DFT results

orthorhombic platinum tin sulfide PtSnS in Pca2$_{1}$ was studied in PET-MAD-S 1.6 (machine-learned potential) (remark: without LO-TO splitting), where its highest-frequency Γ mode without LO–TO splitting equals 321 cm-1.
Within rev-vdW-DF2, L12 Ni$_{3}$Ge (remark: without LO-TO splitting) is found to have a highest-frequency Γ mode without LO–TO splitting of 290 cm-1.
trigonal hafnium zirconium tin carbide HfZrSnC in P$\bar{3}$m1 was studied in HSEsol (remark: without LO-TO splitting), where its highest-frequency Γ mode without LO–TO splitting equals 607 cm-1.
monoclinic platinum palladium selenide PtPdSe$_{4}$ in P2$_{1}$/c (+3% (001) biaxial strain) was studied in r²SCAN+rVV10 (remark: without LO-TO splitting), where its highest-frequency Γ mode without LO–TO splitting equals 251 cm-1.
Within r2SCAN meta-GGA, tetragonal ordered Sn$_{0.6}$Si$_{0.4}$ in I4$_{1}$/amd (remark: without LO-TO splitting) is found to have a highest-frequency Γ mode without LO–TO splitting of 385 cm-1.
B2 CoAl in Pm$\bar{3}$m (under +1.5% shear between [001] and [110]) was studied in DFT (PBEsol) (remark: without LO-TO splitting), where its highest-frequency Γ mode without LO–TO splitting equals 353 cm-1.
Within r2SCAN meta-GGA, rhombohedral TeO$_{3}$ in R$\bar{3}$c (under an applied pressure of 4 GPa) (remark: without LO-TO splitting) is found to have a highest-frequency Γ mode without LO–TO splitting of 876 cm-1.
Within DFT (PBEsol), perovskite KMgF3 in Pm-3m (+3.38% shear strain between [001] and [110]) (remark: without LO-TO splitting) is found to have a highest-frequency Γ mode without LO–TO splitting of 473 cm-1. As measured, unstrained KMgF3 (cubic perovskite, Pm-3m) has a highest zone-centre phonon of 498 cm⁻¹ (highest of three infrared-active f1u modes, infrared absorption).
Within HSE06 hybrid DFT, rhombohedral potassium scandium chloride K$_{3}$ScCl$_{6}$ in R$\bar{3}$ (uniaxial strain ∥ [0001]: +0.8%) (remark: without LO-TO splitting) is found to have a highest-frequency Γ mode without LO–TO splitting of 281 cm-1.
tetragonal NaCu$_{2}$PSe$_{4}$ in I$\bar{4}$2m was studied in vdW-DF-cx (remark: without LO-TO splitting), where its highest-frequency Γ mode without LO–TO splitting equals 373 cm-1.
rhombohedral lead tin telluride Pb$_{4}$SnTe$_{5}$ in R$\bar{3}$m ((0001) plane strained biaxially by -3%, remaining dimensions unchanged) was studied in GFN1-xTB (tight binding) (remark: without LO-TO splitting), where its highest-frequency Γ mode without LO–TO splitting equals 207 cm-1.
γ′-Co$_{4}$N (uniaxial strain ∥ [111]: +2%) was studied in DFT (PBEsol) (remark: without LO-TO splitting), where its highest-frequency Γ mode without LO–TO splitting equals 649 cm-1.
Within rVV10, triclinic CuSeO$_{3}$ in P$\bar{1}$ (under an applied pressure of 4 GPa) (remark: not the ground state; without LO-TO splitting) is found to have a highest-frequency Γ mode without LO–TO splitting of 733 cm-1.
Within r2SCAN meta-GGA, CaF2-type FeSi$_{2}$ (+1.2% (001) biaxial strain) (remark: without LO-TO splitting) is found to have a highest-frequency Γ mode without LO–TO splitting of 326 cm-1.
Within HISS, tetragonal ScPd$_{2}$Ag intermetallic in P4/mmm (remark: without LO-TO splitting) is found to have a highest-frequency Γ mode without LO–TO splitting of 209 cm-1.
Within DFT (PBEsol), hexagonal zinc oxide ZnO in P6$_{3}$mc (-1% (11$\bar{2}$0) biaxial strain) (remark: without LO-TO splitting) is found to have a highest-frequency Γ mode without LO–TO splitting of 546 cm-1.
NbAu in Cmme was studied in r2SCAN meta-GGA (remark: without LO-TO splitting), where its highest-frequency Γ mode without LO–TO splitting equals 238 cm-1.
rhombohedral RbCO$_{3}$ in R$\bar{3}$c was studied in HISS (remark: without LO-TO splitting), where its highest-frequency Γ mode without LO–TO splitting equals 1488 cm-1.
Within r²SCAN+D3(BJ), rhombohedral CaAgSCl in R$\bar{3}$m (in the unit cell of CaAgSeCl) (remark: without LO-TO splitting) is found to have a highest-frequency Γ mode without LO–TO splitting of 290 cm-1.
Within HSE06 hybrid DFT, orthorhombic ordered ZnS$_{0.25}$Se$_{0.5}$Te$_{0.25}$ in Pmm2 (under +2.4% shear between [100] and [010]) (remark: without LO-TO splitting) is found to have a highest-frequency Γ mode without LO–TO splitting of 288 cm-1.
tetragonal Zr$_{2}$TiGa intermetallic in P4/mmm was studied in SevenNet-l3i5 (machine-learned potential) (remark: without LO-TO splitting), where its highest-frequency Γ mode without LO–TO splitting equals 191 cm-1.
tetragonal SbSO in I4/mmm (uniaxial strain ∥ [110]: +1%) was studied in PET-MAD-S 1.6 (machine-learned potential) (remark: without LO-TO splitting), where its highest-frequency Γ mode without LO–TO splitting equals 530 cm-1.
trigonal BePb$_{2}$SSe$_{2}$ in P$\bar{3}$m1 was studied in PET-OMAD-S (machine-learned potential) (remark: without LO-TO splitting), where its highest-frequency Γ mode without LO–TO splitting equals 336 cm-1.
Within SevenNet-0 (machine-learned potential), cubic lead selenide PbSe$_{2}$ in Pa$\bar{3}$ (-1.2% (111) biaxial strain) (remark: without LO-TO splitting) is found to have a highest-frequency Γ mode without LO–TO splitting of 230 cm-1.